DFT results

| Formula | Space group | System | Functional | Computed energy gap [eV] |
|---|---|---|---|---|
| LaZn4In | Cmmm | cell parameters taken from LaCu4In | HSE03 | 0.0 |